Simulation summary

Q: What does vdW-DF3-opt2 give for Ga4AlBN4BiSb (space group Cm) (remark: doubtful: it includes the strain energy of another functional's geometry)?
A: The Ga4AlBN4Sb2–Ga4AlBN4Bi2 mixing energy (Cm endmembers as reference) is 19.46 meV per atom.